Calculated properties

Calculations on HgTl2SnI4 [#12] with BLYP (remark: doubtful: it relaxed to a cell whose proportions differ from the given one's by over 8%) yield a mean atomic volume of 51 Å3/atom. With PET-OMat-S (machine-learned potential), we obtain for PbGe4 [#160] (remark: metallic, and in good metals electrons carry most of the heat; the lattice part leaves out scattering by electrons, so may be too high) a lowest zone-center optical phonon frequency (negative if imaginary) of 23.32 cm⁻¹, a directionally averaged lattice thermal conductivity κL at room temperature of 4.604 W/m·K, a phonon thermal conductivity κph in the plane normal to c at room temperature of 6.138 W/m·K, a c-axis lattice thermal conductivity at room temperature of 1.536 W/m·K and a κl,avg (300 K, no isotope scattering) of 4.899 W/m·K. Calculations on Zn6Se2TeS3 [P1] with HSE06 hybrid DFT yield a computed Eg of 2.6 eV. With DFT (PBEsol), we obtain for Sc3In4Si2 [#189] a lowest zone-center optical phonon frequency (negative if imaginary) of 57.75 cm⁻¹, an ab-plane electron-phonon resistivity at room temperature of 63.89 μΩ·cm, a phonon-limited resistivity along the c axis at room temperature of 109.4 μΩ·cm, an e-ph coupling constant of 0.458 and an electronic mean free path ℓ at room temperature of 3.356 nm. With RPA@r²SCAN, we obtain for CaGaPO [#156] an enthalpy of formation of -1.8 eV/atom. With DFT (PBEsol), we obtain for ordered Sr0.5Ca0.5SO4 [#164] a C33 of 87.89 GPa, a C44 of 32.52 GPa, an isotropic Poisson ratio (VRH) of 0.325, a polycrystalline longitudinal elastic wave velocity vl of 5.608 km/s, a transverse sound velocity vt of the polycrystalline aggregate of 2.857 km/s and a ΘD (elastic) of 388.9 K. With HISS+SOC, we obtain for Cd3HgZn2Te6 [#156] a C13 of 28.96 GPa, a C33 of 82.61 GPa, a C44 of 16.50 GPa, an isotropic Poisson ratio (VRH) of 0.319, a polycrystalline longitudinal elastic wave velocity vl of 3.398 km/s and a transverse sound velocity vt of the polycrystalline aggregate of 1.752 km/s. Calculations on Zn2Si [#225] with DFT (PBEsol) (remark: without LO-TO splitting) yield a highest-frequency Γ mode without LO–TO splitting of 254 cm⁻¹. Calculations on ordered Hf0.5Zr1.5Hg [#99] with HISS yield a mean density of states in a window of roughly ±0.2 eV centred on EF of 0.517 states/eV per atom, a shear modulus (VRH average) of 60.84 GPa, a VRH Young's modulus of 155.8 GPa, a C11 of 191.6 GPa, a C12 of 69.83 GPa and a C13 of 100.8 GPa. With r2SCAN meta-GGA, we obtain for ZnInAsSe [R3m] a lowest zone-center optical phonon frequency (negative if imaginary) of 48.23 cm⁻¹. With PET-OMat-S (machine-learned potential), we obtain for Sr2MnSnO6 [#87] (remark: without LO-TO splitting) a highest-frequency Γ mode without LO–TO splitting of 701 cm⁻¹. Calculations on MgYCu2 [#225] with DFT (PBEsol) yield a mean density of states in a window of roughly ±0.2 eV centred on EF of 0.811 states/eV per atom, a mean Fermi velocity ⟨vF⟩ of 4.546 10⁵ m/s, a shear modulus (VRH average) of 24.14 GPa, a VRH Young's modulus of 65.59 GPa, a C11 of 109.9 GPa and a C12 of 61.13 GPa.